Computed values

* As5SbSe2Te7 [P3m1]: r²SCAN+D3(BJ) atomic volume 27.5 Å³ per atom
* Ge₃Ni₃PtSi [Pm], under biaxial strain of -1% in the (001) plane: DFT (PBE) calculated E_gap 0.00 eV
* Fe₂NiPt [P4mm], uniaxial strain ε = +2% along [001]: DFT (PBEsol) atomic volume 12.3 Å³ per atom
* ordered Zn₀.₇₅Hg₀.₂₅S₀.₇₅Se₀.₂₅ [Pm]: DFT (PBEsol) hole effective mass mh* harmonically averaged over directions 0.251 m0
* B₂NP [P-6m2]: PET-MAD-S 1.6+D3(BJ) (machine-learned potential) lowest q = 0 optical phonon frequency ν_opt (minus sign if imaginary) -145.1 cm-1
* GeSc2Se2Te2 [R3m]: rVV10 (remark: without LO-TO splitting) highest phonon wavenumber at q = 0 (without LO–TO splitting) 248 cm-1
* ordered Ba₀.₅Sr₀.₅ZrO₃ [Amm2]: rigid-ion Morse (force field) (remark: doubtful; without LO-TO splitting) highest phonon wavenumber at q = 0 (without LO–TO splitting) 871 cm-1
* AlIrRuTi [P4mm], uniaxial strain ε = +1.5% along [001]: PET-MAD-S 1.6 (machine-learned potential) strain energy per atom 3.659 meV/atom, uniaxial tensile stress (negative in compression) 5.214 GPa
* Al₅InP₆ [P31m]: MACE-MPA-0+D3(BJ) (machine-learned potential) atomic volume 21.1 Å³ per atom
* ordered LiMg₀.₅Hg₀.₅ [Fm-3m]: DFT-LDA electronic density of states near the Fermi level (within about 0.2 eV) 0.320 states/eV per atom, average Fermi velocity 10.10 10⁵ m/s
* Cl₈NbSc [P2]: SevenNet-l3i5+D3(BJ) (machine-learned potential) lowest q = 0 optical phonon frequency ν_opt (minus sign if imaginary) 42.64 cm-1
* AlAs₃Ni₄ [P-3m1], P-3m1 atomic arrangement with 25% mixed pairs: r2SCAN meta-GGA electronic density of states near the Fermi level (within about 0.4 eV) 0.487 states/eV per atom